First-principles data

r2SCAN+rVV10 gives wurtzite GaN with Be on 12.5% of the cation sites and Hf on 12.5% of the cation sites (stress-free, one quasi-random Ga36Be6Hf6N48 cell) a mean net Bader charge of Ga of 1.65 e, a mean net Bader charge of Hf of 2.33 e, a mean net Bader charge of Be of 1.73 e and a mean net Bader charge of N of -1.75 e.
r2SCAN+rVV10 predicts that wurtzite GaN with Ca on 16.7% of the cation sites and Ta on 8.33% of the cation sites (stress-free, one quasi-random Ga36Ca8Ta4N48 cell) has a mean net Bader charge of Ga of 1.64 e, a mean net Bader charge of Ca of 1.45 e, a mean net Bader charge of Ta of 2.47 e and a mean net Bader charge of N of -1.68 e.
r2SCAN+rVV10 predicts that indium-doped wurtzite GaN (33.3% of cation sites) ((0001) film at +3% biaxial strain, one quasi-random Ga32In16N48 cell) has a mean net Bader charge of Ga of 1.64 e, a mean net Bader charge of In of 1.56 e and a mean net Bader charge of N of -1.62 e.
r2SCAN+rVV10 gives h-BN-like GaN with 16.7% B substitution on the cation sublattice, layers constrained to be planar (clamped to the wurtzite phase's (0001) plane at -1% biaxial strain, one quasi-random Ga40B8N48 cell) a mean net Bader charge of Ga of 1.68 e, a mean net Bader charge of B of 2.28 e and a mean net Bader charge of N of -1.78 e.
r2SCAN+rVV10 gives erbium-doped wurtzite GaN (41.7% of cation sites) (stress-free, one quasi-random Ga28Er20N48 cell) a mean net Bader charge of Ga of 1.61 e, a mean net Bader charge of Er of 1.90 e and a mean net Bader charge of N of -1.73 e.
r2SCAN+rVV10 gives zinc-blende GaN doped with 6.25% Be on the cation sublattice and compensated by 2.08% vacancies on the N sublattice (stress-free, one quasi-random Ga45Be3N47 cell) a mean net Bader charge of Ga of 1.65 e, a mean net Bader charge of Be of 1.72 e and a mean net Bader charge of N of -1.69 e.
r2SCAN+rVV10 predicts that zinc-blende-type Ga0.75Sc0.25N alloyed with La at a cation fraction of 4.17% (stress-free, one quasi-random Ga34Sc12La2N48 cell) has a mean net Bader charge of Ga of 1.62 e, a mean net Bader charge of Sc of 1.87 e, a mean net Bader charge of La of 1.82 e and a mean net Bader charge of N of -1.69 e.
r2SCAN+rVV10 predicts that Zn/Zr co-doped zinc-blende GaN (8.33% Zn and 8.33% Zr, as fractions of cation sites) (stress-free, one quasi-random Ga40Zn4Zr4N48 cell) has a mean net Bader charge of Ga of 1.65 e, a mean net Bader charge of Zr of 2.28 e, a mean net Bader charge of Zn of 1.09 e and a mean net Bader charge of N of -1.65 e.
r2SCAN+rVV10 predicts that rock salt GaN with Zn on 25% of the cation sites and Nb on 12.5% of the cation sites (stress-free, one quasi-random Ga30Zn12Nb6N48 cell) has a mean net Bader charge of Ga of 1.73 e, a mean net Bader charge of Nb of 2.46 e, a mean net Bader charge of Zn of 1.20 e and a mean net Bader charge of N of -1.69 e.
r2SCAN+rVV10 predicts that Zn/Ta co-doped zinc-blende GaN (16.7% Zn and 8.33% Ta, as fractions of cation sites) (stress-free, one quasi-random Ga36Zn8Ta4N48 cell) has a mean net Bader charge of Ga of 1.65 e, a mean net Bader charge of Ta of 2.48 e, a mean net Bader charge of Zn of 1.10 e and a mean net Bader charge of N of -1.63 e.
r2SCAN+rVV10 gives Be-doped GaN in the planar-constrained layered hexagonal phase (18.8% cation substitution, compensating vacancies at 6.25% of N sites) (stress-free, one quasi-random Ga39Be9N45 cell) a mean net Bader charge of Ga of 1.69 e, a mean net Bader charge of Be of 1.73 e and a mean net Bader charge of N of -1.81 e.
r2SCAN+rVV10 predicts that Pca2₁ Hf0.5Zr0.5O2 with 6.25% Ga on cation sites, compensated by vacancies on 1.56% of O sites ((001) film at +2% biaxial strain, one quasi-random Hf15Zr15Ga2O63 cell) has a mean net Bader charge of Ga of 1.99 e, a mean net Bader charge of Hf of 2.73 e, a mean net Bader charge of Zr of 2.69 e and a mean net Bader charge of O of -1.35 e.
r2SCAN+rVV10 gives wurtzite GaN alloyed with Mg at 8.33% of the metal sites and O at 8.33% of the non-metal sites (stress-free, one quasi-random Ga44Mg4N44O4 cell) a mean net Bader charge of Ga of 1.67 e, a mean net Bader charge of Mg of 1.71 e, a mean net Bader charge of N of -1.70 e and a mean net Bader charge of O of -1.44 e.
r2SCAN+rVV10 gives planar-constrained hexagonal h-GaN with 16.7% of the cations replaced by Mg and 16.7% by Si (stress-free, one quasi-random Ga32Mg8Si8N48 cell) a mean net Bader charge of Ga of 1.70 e, a mean net Bader charge of Mg of 1.71 e, a mean net Bader charge of Si of 3.12 e and a mean net Bader charge of N of -1.94 e.
r2SCAN+rVV10 predicts that Ca/Zr co-doped zinc-blende GaN (25% Ca and 25% Zr, as fractions of cation sites) (stress-free, one quasi-random Ga24Ca12Zr12N48 cell) has a mean net Bader charge of Ga of 1.59 e, a mean net Bader charge of Zr of 2.24 e, a mean net Bader charge of Ca of 1.44 e and a mean net Bader charge of N of -1.71 e.
r2SCAN+rVV10 gives monoclinic Hf0.75Zr0.25O2, space group P21/c, doped with gallium (6.25% of cation sites) and containing 1.56% compensating oxygen vacancies (stress-free, one quasi-random Hf23Zr7Ga2O63 cell) a mean net Bader charge of Ga of 2.00 e, a mean net Bader charge of Hf of 2.72 e, a mean net Bader charge of Zr of 2.68 e and a mean net Bader charge of O of -1.35 e.
r2SCAN+rVV10 gives wurtzite GaN with In on 33.3% of the cation sites (stress-free, one quasi-random Ga32In16N48 cell) a mean net Bader charge of Ga of 1.66 e, a mean net Bader charge of In of 1.56 e and a mean net Bader charge of N of -1.63 e.
r2SCAN+rVV10 gives layered hexagonal (held flat) Ga0.75Sc0.25N with compensating vacancies on 4.17% of the cation sites and compensating vacancies on 4.17% of the N sites (stress-free, one quasi-random Ga34Sc12N46 cell) a mean net Bader charge of Ga of 1.66 e, a mean net Bader charge of Sc of 1.90 e and a mean net Bader charge of N of -1.72 e.
r2SCAN+rVV10 gives (Ca, Ge)-codoped w-GaN with Ca on 16.7% and Ge on 16.7% of cation sites (stress-free, one quasi-random Ga32Ca8Ge8N48 cell) a mean net Bader charge of Ga of 1.64 e, a mean net Bader charge of Ca of 1.45 e, a mean net Bader charge of Ge of 2.03 e and a mean net Bader charge of N of -1.68 e.
r2SCAN+rVV10 gives scandium-doped wurtzite GaN (41.7% of cation sites) ((0001) film at -2% biaxial strain, one quasi-random Ga28Sc20N48 cell) a mean net Bader charge of Ga of 1.64 e, a mean net Bader charge of Sc of 1.88 e and a mean net Bader charge of N of -1.74 e.
r2SCAN+rVV10 gives wurtzite GaN with Lu on 50% of the cation sites (stress-free, one quasi-random Ga24Lu24N48 cell) a mean net Bader charge of Ga of 1.61 e, a mean net Bader charge of Lu of 1.94 e and a mean net Bader charge of N of -1.77 e.
r2SCAN+rVV10 gives zinc-blende GaN doped with 18.8% Zn on the cation sublattice and compensated by 6.25% vacancies on the N sublattice (stress-free, one quasi-random Ga39Zn9N45 cell) a mean net Bader charge of Ga of 1.63 e, a mean net Bader charge of Zn of 1.04 e and a mean net Bader charge of N of -1.62 e.
r2SCAN+rVV10 gives wurtzite GaN with La on 33.3% of the cation sites ((0001) film at +3% biaxial strain, one quasi-random Ga32La16N48 cell) a mean net Bader charge of Ga of 1.57 e, a mean net Bader charge of La of 1.84 e and a mean net Bader charge of N of -1.66 e.
r2SCAN+rVV10 predicts that HfO2 in the orthorhombic Pbcn structure with 18.8% Ga on the cation sublattice and 4.69% charge-compensating vacancies on the O sublattice (stress-free, one quasi-random Hf26Ga6O61 cell) has a mean net Bader charge of Ga of 1.99 e, a mean net Bader charge of Hf of 2.73 e and a mean net Bader charge of O of -1.36 e.
r2SCAN+rVV10 gives h-BN-like Al0.83Sc0.17N with 50% Ga substitution on the cation sublattice, layers constrained to be planar (stress-free, one quasi-random Ga24Al16Sc8N48 cell) a mean net Bader charge of Ga of 1.70 e, a mean net Bader charge of Al of 2.51 e, a mean net Bader charge of Sc of 1.89 e and a mean net Bader charge of N of -2.00 e.
r2SCAN+rVV10 gives NaCl-type GaN with 4.17% Mg and 4.17% Hf substitution on the cation sublattice (stress-free, one quasi-random Ga44Mg2Hf2N48 cell) a mean net Bader charge of Ga of 1.75 e, a mean net Bader charge of Hf of 2.46 e, a mean net Bader charge of Mg of 1.72 e and a mean net Bader charge of N of -1.78 e.
r2SCAN+rVV10 gives NaCl-type GaN with 16.7% Mg and 8.33% Nb substitution on the cation sublattice (stress-free, one quasi-random Ga36Mg8Nb4N48 cell) a mean net Bader charge of Ga of 1.73 e, a mean net Bader charge of Nb of 2.47 e, a mean net Bader charge of Mg of 1.72 e and a mean net Bader charge of N of -1.79 e.
r2SCAN+rVV10 gives zinc-blende-type GaN alloyed with Nd at a cation fraction of 16.7% (stress-free, one quasi-random Ga40Nd8N48 cell) a mean net Bader charge of Ga of 1.62 e, a mean net Bader charge of Nd of 1.86 e and a mean net Bader charge of N of -1.66 e.
r2SCAN+rVV10 predicts that rock salt GaN with In on 41.7% of the cation sites (stress-free, one quasi-random Ga28In20N48 cell) has a mean net Bader charge of Ga of 1.67 e, a mean net Bader charge of In of 1.67 e and a mean net Bader charge of N of -1.67 e.
r2SCAN+rVV10 predicts that (Ca, Sn)-codoped w-GaN with Ca on 12.5% and Sn on 12.5% of cation sites (stress-free, one quasi-random Ga36Ca6Sn6N48 cell) has a mean net Bader charge of Ga of 1.64 e, a mean net Bader charge of Sn of 2.01 e, a mean net Bader charge of Ca of 1.45 e and a mean net Bader charge of N of -1.67 e.
DFT (r2SCAN) gives a random zinc-blende Ga0.833In0.167As alloy a mean Bader charge per Ga atom of 0.77 e, a mean Bader charge per In atom of 0.83 e and a mean Bader charge per As atom of -0.78 e.
r2SCAN+rVV10 predicts that GaN in the NaCl (B1) structure containing 4.17% scandium on the metal sites (stress-free, one quasi-random Ga46Sc2N48 cell) has a mean net Bader charge of Ga of 1.76 e, a mean net Bader charge of Sc of 1.94 e and a mean net Bader charge of N of -1.76 e.